First-principles data

At the r2SCAN ΔSCF on r2SCAN+rVV10 geometries level, a C atom (in C4H10AlO; bonded to 3 H and C; C-C 1.52 Å) of reacted AlMe2(OiPr) (split into C4H10AlO (on Ir and O) and CH3 (on O)) on Ir(111), with a quarter layer of O in fcc hollows (2×2) (coverage 0.98 per nm²) (remark: its lab check passed, but had no case like this; other products may be lower) shows an EB(C 1s) (EF = 0, calibrated to one experimental line) of 284.16 eV.

At the harmonic transition-state theory on rev-vdW-DF2 level, the reaction CH3N(C)CH2* → CH3NC* + CH2* on Cu(111) (remark: this method missed its lab check on barriers; a stray imaginary mode, so a lower structure may lie near) shows a decadic logarithm of the forward rate coefficient in s⁻¹ at 200 °C of 2.8, a decadic logarithm of the forward rate coefficient in s⁻¹ at 300 °C of 4.7, a decadic logarithm of the forward rate coefficient in s⁻¹ at 400 °C of 6.0 and a lg(k_rev/s⁻¹) at 300 °C, site-normalised, unit coverages of 2.0.

According to DFT-PBEsol, a 2-atom Mo cluster on Si(100)-(2×1):Cl with one Cl on each dimer atom (lowest-energy isomer located, incl. any surface reaction) (remark: the same calculation in r2SCAN+rVV10 missed its lab check; an atom lies within the surface; may include a change of the surface itself; includes the cost of raising sunken adatoms to the surface; it reacts with the surface, and a lower structure may well be missing) has a cluster binding energy per atom vs. separated adatoms on the surface (positive = bound) of 0.56 eV.

According to r2SCAN+rVV10//rev-vdW-DF2, the reaction Ru(dmpd)2(g) + 14 (CH3)2NNH2(g) → Ru(s) + 14 CH3NCH2(g) + 14 HCN(g) + 25 H2(g) (dmpd: 2,4-dimethylpentadienyl) (remark: this method missed its lab check, putting depositions too far uphill) has an electronic energy of reaction of 30.92 eV, a ΔrG at 200 °C, pi = 1 bar for every gas of -2.57 eV, a ΔrG at 300 °C, pi = 1 bar for every gas of -8.06 eV and a ΔrG at 400 °C, pi = 1 bar for every gas of -13.63 eV.

At the CCSD(T)//ωB97X-D3(BJ) level, the gas-phase ion-pair formation e⁻ + Se(NMe2) → Se⁻ + NMe2⁺ + e⁻ (remark: not checked against measurements; a ground state's spin is unsure; the ion is taken intact, though it has a lower isomer) shows a thermodynamic energy threshold E_thr at 0 K of 9.43 eV.

According to DFT-HSE06, Ag_Ga in InGaZnO4 [P2/m, #10] (ordered cations, ground-state configuration in each charge state) (remark: not checked against measurements) has a relaxation volume in charge state 0 of 6.6 Å^3, a formation energy sensitivity to equibiaxial tensile strain in the (001) plane for the defect with charge 0, ∂E_form/∂ε of -161 meV/% and a slope of defect formation energy vs. axial tensile strain, uniaxial stress in the [100] direction, q = 0 of -46 meV/%.

At the r2SCAN+rVV10 level, one Ar atom in hydrogenated amorphous silicon carbonitride (SiCN:H) with 21% H (modelled as Si46N32C26H28) (at one cell's bottleneck, in a ring of 6 Si, 3 C and 3 N atoms, centred 1.29 Å from the nearest atom of the undisturbed glass, closest contact Ar to H 1.98 Å, at the transition state) (remark: the glass is a bond-switching model) shows a highest harmonic normal-mode frequency of the gas species with the glass network fixed of 310 cm-1 and a 2nd highest harmonic eigenfrequency of the guest with the glass immobilised of 270 cm-1.

At the DFT-r2SCAN level, Al on Nb's site in Nb [Im-3m] shows a net Bader charge of aluminum of -0.29 e, an Al site moment, m(Al) of 0.0 Bohr magnetons, an Ω_rel of -2.4 Å^3 and a nearest Al–Nb separation of 2.88 angstrom.

According to r2SCAN+rVV10, tricarbonyl(trimethylenemethane)ruthenium adsorbed on a full inhibitor layer of (dimethylamino)trimethylsilane (bound by SiMe3(NMe2) → SiC3H9* + C2H6N*; 1.3 per nm²) on bare C54 TiSi2(001) surface (1.57 nm² supercell) (remark: not checked against measurements; the slab has a lower form) has an adsorption energy of the intact molecule, negative when bound of -0.66 eV.

At the rev-vdW-DF2 level, an adlayer of atomic O on Al-terminated Al3Ta(110) (1.4 nm² cell) (remark: not checked against measurements) shows an E_f per adsorbate at 0.7 nm⁻² (average, referenced to O2(g)) of -3.98 eV.

At the ωB97M-V//ωB97X-D3(BJ) level, gaseous PdOBr (name: bromooxopalladium) shows an energy change of the anion on relaxation from the neutral geometry of -0.07 eV.

According to scalar-relativistic CCSD(T), a pair of neutral Ca and I atoms in vacuum (pair energy minus the sum of the isolated-atom energies, lowest state found) (remark: not checked against measurements) has an energy relative to the separated atoms at R = 2.2 Å of -0.030 eV and an energy relative to the separated atoms at R = 2.4 Å of -1.855 eV.

At the r2SCAN on r2SCAN+rVV10 geometries level, reacted trisilylamine (rearranged) on clean MgO(100) surface (adsorbed at an areal density of 0.71/nm²) (remark: other products may be lower) shows a ΔE_vac relative to the adsorbate-free surface of 1.01 eV.

According to r2SCAN+rVV10 with HSE06 band edges + a hydrogenic model with r2SCAN's band mass, Li_i in zinc-blende InP [F-43m, #216] (under the most favourable growth conditions for the dopant, Δμ_Li = -0.93 eV relative to the elemental phase) (remark: a lower state may be missing; not checked against measurements) has a defect formation energy ΔHD,q (q = 0, EF = EV) of 0.70 eV.

According to ωB97M-V/C-PCM//B3LYP-D4, the aqueous cleavage of the Si-O bond of Si(OH)2(O⁻)-OSiH3 (a cluster model of SiO2 in an alkali) by water (helped by H3PO4) (3 further explicit waters, etchant at 1 mol/L, associative path) (remark: this method missed its lab check) has a Gibbs free energy of the reactant complex relative to the separated reactants at 25 °C of -73.7 kJ/mol, a relative Gibbs energy of TS1 (Si-O formation, 25 °C, separated reactants taken as zero) of -23.8 kJ/mol, a free energy of intermediate 1 (adduct) at 25 °C with respect to the separated reactants of -30.0 kJ/mol, a Gibbs free energy of the second intermediate (adduct) relative to the separated reactants at 25 °C of -26.5 kJ/mol, a Gibbs free energy change for forming the third intermediate (adduct) from the isolated reactants at 25 °C of -16.7 kJ/mol and a Gibbs free energy of the fourth transition state (Si-O bond cleavage) relative to the separated reactants at 25 °C of -13.7 kJ/mol.

According to scalar-relativistic Hartree-Fock, an isolated pair of neutral Mg and Ni atoms (lowest electronic state found, relative to the separate atoms) (remark: not checked against measurements) has an energy relative to the separated atoms at R = 0.45 Å of 906.8 eV, an energy relative to the separated atoms at R = 0.5 Å of 668.0 eV, an energy relative to the separated atoms at R = 0.6 Å of 384.7 eV, an energy relative to the separated atoms at R = 0.7 Å of 235.1 eV, an energy relative to the separated atoms at R = 0.8 Å of 145.1 eV and an energy relative to the separated atoms at R = 0.9 Å of 88.98 eV.